Calculated properties

Crystal  Symmetry  Theory  Bulk modulus B0 [GPa]
Ti5Mn3  P4/mmm, no. 123  r2SCAN  122
Ti4Mo3Zn  Pmmm, no. 47  r2SCAN  160
TaFeRuZn  F-43m, no. 216  r2SCAN  193
Cd4GeS6  Cc, no. 9  r2SCAN  40
VWCoIr  Pmmm, no. 47  r2SCAN  272
ZrNb3In2C2  P3m1, no. 156  r2SCAN  160
Sr2MnPdO6  R-3, no. 148  r2SCAN+U  165
C7H4OCl2  P2_1, no. 4  r2SCAN+rVV10  13
LaBi3Ti3O12  Pc, no. 7  r2SCAN  91
Sr3NiInO6  C2/c, no. 15  r2SCAN+U  119
Pt6AuGa  P4/mmm, no. 123  r2SCAN  239
Y2PtAuAl4  Amm2, no. 38  r2SCAN  105